SCAN+rVV10 gives La3YO (Pm-3m) a volume of 28 Å³/atom.
PBEsol gives TiNbCN (P4/mmm) a volume of 10 Å³/atom.